Computed values

amorphous In-Ga-Zn oxide (In:Ga:Zn = 1:3:6), O atom (neighbours Ga at 1.90 Å (which has 4 O), Zn at 2.02 Å (4 O), In at 2.10 Å (5 O), Zn at 2.41 Å (5 O); 2.47 Å from the defect) at an O vacancy (charge 0; the missing O was bonded to 1 In, 1 Ga and 2 Zn; nearest metals Zn at 1.6 Å, Zn at 1.7 Å, In at 2.2 Å, Ga at 2.4 Å and Zn at 2.8 Å), 1 eV broadening, energy scale calibrated to ZnO's measured peak / LAK with a full core hole on r2SCAN geometries (remark: such values missed their lab check; a learned potential made the glass) / onset of the O K-edge absorption (where the cross-section reaches 0.25 Mb): 531.41 eV / centroid of the O K-edge absorption (over 528 to 548 eV): 538.49 eV / peak energy of the O K-edge absorption (1st of 2 peaks): 533.6 eV / peak energy of the O K-edge absorption (2nd of 2 peaks): 539.3 eV
MoOCl₃* dissociation to MoCl₃* + O* on H/Mo(110) with 10.7 H atoms/nm², supercell area of 1.12 nm² / rev-vdW-DF2 (remark: this method missed its lab check on clean surfaces' barriers; it may split as it lands) / activation barrier from the adsorbed reactant: 0.38 eV
orthorhombic titanium disilicide in Cmcm, orthorhombic, vanadium in an interstitial position / DFT-r2SCAN / Bader charge of V: 0.22 e / magnetic moment of V: 0 μB / relaxation volume: 25.8 Å³ / shortest V-Si distance: 2.21 Å / shortest V-Ti distance: 2.59 Å
non-crystalline In–Ga–Zn oxide with [In]:[Ga]:[Zn] = 3:1:1, O atom (bonded to 2 In, 1 Ga and 1 Zn; 3.57 Å from the defect) at interstitial H (charge -1; as a hydroxyl; nearest metals Zn at 2.6 Å, In at 2.9 Å, In at 2.9 Å, Ga at 3.0 Å and In at 3.1 Å) / HSE06 on r2SCAN geometries (remark: such values missed their lab check; a learned potential made the glass; it may ionize in a larger cell; metals trap two of the electrons, and in HSE06 such forms are almost never as stable as charge +1) / quadrupole coupling C_Q of ¹⁷O: -2.31 MHz